Computed values

According to HSE, O vacancy with added N near the amorphous Hf0.5Zr0.5O2/amorphous SiO2 interface (distance from interface 1 into the amorphous Hf0.5Zr0.5O2: 1.2 Å) (remark: one site in one model; a metastable level; this method missed its lab check) has a defect level (0/-1) above EV of a-Hf0.5Zr0.5O2 of 1.99 eV.